Calculated properties

formula	space group	system	method	remark	result
orthorhombic Ba2CaPd3O6	Fmmm, orthorhombic	Sr at the Ba position (8-fold site), 12.5% Sr	DFT-HSE06	-	calculated largest spacing between adjacent energy levels near the Fermi level 3.086 eV; calculated E_gap (HOMO-LUMO) 3.086 eV
InRhO3 perovskite	-	(001) surface plane, 5.3 Å film	DFT-HSE06	-	electron affinity χ 4.4 eV
rhombohedral Hf4Cr3C2N5	R3m, rhombohedral	S at the N position (site 1 of 5), 6.67% S	DFT-r2SCAN	-	lattice parameter along the a axis 3.180 Å; c 53.11 Å; mean dopant–neighbour distance over the 6 closest atoms 2.414 Å; lattice volume change on a per-atom basis 2.886 %
TiPtSTe3	P3m1	neutral S vacancy, 24-atom cell, from the pure elements	r2SCAN+D3(BJ)	-	defect formation energy 2.7 eV
LaYAsSb	R3m	neutral As-on-Sb antisite, 28-atom cell	DFT-r2SCAN	-	average outward displacement of the defect's nearest neighbors -0.091 Å; maximum atomic displacement in the host lattice 0.104 Å
HfZrSn2S8	I-4m2	neutral Sn vacancy (site 1 of 2), 24-atom cell, from the pure elements	vdW-DF3-opt2	doubtful: it includes the strain energy of another functional's geometry	defect formation energy 3.4 eV
AlBiV2O8	P-1	-	LAK	doubtful: it includes the strain energy of another functional's geometry	formation energy per atom -2.5 eV/atom
orthorhombic RhNi3Si2	Pmc21, orthorhombic	(010) surface plane, 20.7 Å film	DFT-PBEsol	-	surface energy per unit area 2.4 J/m²
orthorhombic Ca6RhPt	Amm2, orthorhombic	neutral interstitial Ca, 24-atom cell	r2SCAN+SOC	-	DOS within ~0.4 eV of EF 0.601 states/eV per atom
Y3Sb2S	P-3m1	(10-10) surface, 7.2 Å film	HSE03	-	DOS within ~0.2 eV of EF 0.637 states/eV per atom
rhombohedral La2BiS	R-3m, rhombohedral	(11-20) surface plane, 10.9 Å film	r2SCAN+SOC	-	workfunction 2.9 eV
PtNi3Al6	P3m1	-	MACE-MPA-0 (machine-learned potential)	-	formation energy per atom -0.7 eV/atom
MnAuCuAl	F-43m	neutral Au-on-Mn antisite, 32-atom cell	DFT-r2SCAN	-	average outward displacement of the defect's nearest neighbors 0.086 Å; maximum atomic displacement in the host lattice 0.128 Å
orthorhombic TaIrSi	Pnma, orthorhombic	Hf at the Ta position, 12.5% Hf	rev-vdW-DF2	-	DOS within ~0.4 eV of EF 0.349 states/eV per atom
rhombohedral YTlSeTe	R3m, rhombohedral	-	DFT-r2SCAN	-	lattice parameter along the a axis 4.292 Å; c 24.31 Å
delafossite LaCuO2	-	Be at the Cu position, 12.5% Be	DFT-r2SCAN	doubtful: the moment doesn't fit the electron count, so bands are partly filled on this k-mesh	calculated largest spacing between adjacent energy levels near the Fermi level 2.505 eV; calculated E_gap (HOMO-LUMO) 0.000 eV
rhombohedral Na3GaF6	R-3, rhombohedral	-	DFT-r2SCAN	-	lattice parameter along the a axis 5.624 Å; c 13.66 Å
tetragonal Mg4TiPt5	P4/mmm, tetragonal	-	DFT-PBEsol	-	DOS within ~0.2 eV of EF 0.504 states/eV per atom; G_VRH 65.59 GPa; Young's modulus (Voigt–Reuss–Hill average) 170.4 GPa; elastic stiffness c11 227.2 GPa; elastic stiffness c12 78.33 GPa; elastic stiffness c13 117.8 GPa
trigonal Ge3SeTe2	P3m1, trigonal	S at the Se position, 1 in 4	DFT-r2SCAN	-	substitutional energy 0.1 eV
LiUBO5	P21/c	neutral O vacancy (site 2 of 5), 32-atom cell	TASK	-	calculated largest spacing between adjacent energy levels near the Fermi level 2.171 eV; calculated E_gap (HOMO-LUMO) 0.000 eV
rhombohedral Ti3Mo2Al2C3	R3m, rhombohedral	neutral vacancy on the Al sublattice (next to 6 Al and 6 Ti), 40-atom cell, from the pure elements	DFT-PBEsol	-	defect formation energy 3.2 eV
monoclinic VPt4Pd2	C2/m, monoclinic	(100) surface plane, 8.6 Å film	SevenNet-0 (machine-learned potential)	-	surface energy per unit area 1.6 J/m²
α-PbO2	Pbcn	Cl substituting for O, 1 in 16	DFT-HSE06	-	calculated E_gap (HOMO-LUMO) 0.000 eV
orthorhombic HfZrAu10Ag4	Cmmm, orthorhombic	-	DFT-PBEsol	-	average distance from Hf to its 12 nearest neighbors 2.898 Å